Formula & Space group & System & Method & Computed minimum direct energy gap [eV] \\
\hline
HfZrSe4 & I-4m2 & -3% uniaxial strain along [001] & HSEsol & 0.351 \\
Cs3SbAsCl9 & P3m1 & - & HSE06@PBE & 3.299 \\
ZrSi$_3$O$_8$ & P$\bar{4}$m2 & +3% biaxial strain parallel to (001) & DFT (r2SCAN) & 5.346 \\
rhombohedral CsGeCl$_3$ & - & uniaxial ε_[1$\bar{1}$00] = +1.5%, ε$_⊥$ = 0 & HSE06@PBE & 2.876 \\